DFT results

Crystal & Case & Method & Remark & Result \\
\hline
O in place of one Si atom 3.1 Å below the Si-terminated PtSi(011) surface & axes b < a < c, O relaxes off the site & rev-vdW-DF2 & this method missed its lab check on pure metals; a whole plane shifted sideways, so it may depend on the slab's size & incorporation energy of O in place of Si (vs. gaseous H2O less H2 for O, crystalline Si for the removed atom) 2.61 eV; ΔE_seg (this site minus the equivalent site at 5.1 Å depth) -0.31 eV \\
reaction Al(acac)(CH3)* → Al(acac)* + CH3* on Al/Rh-terminated RhAl(110) & acac: acetylacetonate & optB88-vdW//rev-vdW-DF2 & the same calculation in rev-vdW-DF2 missed its lab check & barrier height from the adsorbed reactant to the transition state 1.10 eV \\